extra Co atom in ordinary-density amorphous SiO2 built by bond switching, 0 charge state, average over supercells by r²SCAN (remark: the glass is a bond-switching model; an electronic state is unsure) => Bader charge of Co at the transition state of migration 0.30 e, net spin moment at the migration saddle point 3 μB, d_min(Co–X), X = any atom, migration saddle point 2.16 Å, E_strain(TS) of the amorphous host, migration 0.52 eV
amorphous ZrSiO4 with one added Co atom, charge state +3, ground-state site in each structural model, averaged over models by r²SCAN (remark: a learned potential made the glass) => electrons lost by Co according to Bader charge analysis 1.65 e, net spin magnetization 4 μB
amorphous Al3O3N with one added Co atom, charge state +2, ground-state site in each structural model, averaged over models by r²SCAN (remark: a learned potential made the glass) => electrons lost by Co according to Bader charge analysis 1.11 e, net spin magnetization 3 μB
bare CoSi2(111), ending in a Si-Co-Si trilayer, surface Co atom (bonded to H and 7 Si, and to C of the adsorbate; 0.4 Å below the adsorbate-free surface's top heavy atom) beside reacted InMe3 (split into CH3In (on Co and Si), CH3 (on Co and Si) and CH3 (on Si)), coverage 0.91 per nm² by r²SCAN on r²SCAN+rVV10 geometries (remark: other products may be lower) => initial-state Bader charge of Co (no core hole) -0.81 e, final-state Bader charge of Co, including the core-hole charge -0.54 e
an extra Co atom in amorphous GeO2, charge 0, mean over cells by r²SCAN (remark: a learned potential made the glass; charge or spin leaves the guest in some cells) => Bader charge of Co at the transition state of migration 0.96 e, net spin moment at the migration saddle point 3 μB, d_min(Co–X), X = any atom, migration saddle point 1.95 Å, E_strain(TS) of the amorphous host, migration 3.27 eV
amorphous Y2O3 with one added Co atom, charge state +1, ground-state site in each structural model, averaged over models by r²SCAN (remark: a learned potential made the glass) => electrons lost by Co according to Bader charge analysis 0.61 e, net spin magnetization 2 μB
pristine Ru(0001), Co atom (bonded to 4 C and Co, and to 2 Ru of the surface; one of 2 alike) of intact adsorbed dicobalt hexacarbonyl tert-butylacetylene, surface coverage 0.63 nm⁻² by r²SCAN on r²SCAN+rVV10 geometries (remark: partly dissociated, with a bond stretched by over 18%) => initial-state Bader charge of Co (no core hole) 0.53 e, final-state Bader charge of Co, including the core-hole charge 0.37 e, ΔN_Bader of the adsorbate (core-hole state minus ground state, overestimates charge transfer) 0.97
bare Al(111), Co atom (bonded to 4 C, and to 3 Al of the surface) of intact adsorbed CoCp(CO)2, coverage 0.91 per nm² by r²SCAN on r²SCAN+rVV10 geometries (remark: partly dissociated, with a bond stretched by over 18%) => initial-state Bader charge of Co (no core hole) -0.84 e, final-state Bader charge of Co, including the core-hole charge -0.68 e, ΔN_Bader of the adsorbate (core-hole state minus ground state, overestimates charge transfer) 0.61
clean (10-10) surface of AlN, Co atom (in C12H10Co2O6; bonded to 5 C, and to Al of the surface) of reacted dicobalt hexacarbonyl tert-butylacetylene (rearranged), surface coverage 0.59 nm⁻² by r²SCAN on r²SCAN+rVV10 geometries (remark: other products may be lower) => initial-state Bader charge of Co (no core hole) 0.22 e
amorphous Sc2O3 with one added Co atom, 0 charge state, average over supercells by r²SCAN (remark: a learned potential made the glass) => Bader charge of Co at the transition state of migration 0.38 e, net spin moment at the migration saddle point 1 μB, d_min(Co–X), X = any atom, migration saddle point 1.90 Å, E_strain(TS) of the amorphous host, migration 1.16 eV
pristine Co(0001), Co atom (bonded to 7 C, and to 2 Co of the surface) of intact adsorbed CoCp(CO)2, surface coverage 1.19 nm⁻² by r²SCAN on r²SCAN+rVV10 geometries => initial-state Bader charge of Co (no core hole) 0.54 e, final-state Bader charge of Co, including the core-hole charge 0.41 e, ground-state spin moment on the cobalt atom 0.27 μB, spin moment on the cobalt atom in the core-hole final state 0.16 μB, ΔN_Bader of the adsorbate (core-hole state minus ground state, overestimates charge transfer) 0.98